## alpha-quartz SiO2 (P3221), F on O's site next to Mg on Si's site, in its lowest form at each charge
HSE06 results
remark: the supercell may bias an open shell's anisotropy; it may have changed its form; not checked against measurements
formation enthalpy change of the defect in charge state 0 with +2% equibiaxial strain in the (001) plane: -197 meV